Computed values

1T-platinum ditelluride, biaxially strained by +2% in the (10-10) plane, cell otherwise fixed by rev-vdW-DF2 (remark: without LO-TO splitting) -> highest optical phonon frequency at Γ 161 1/cm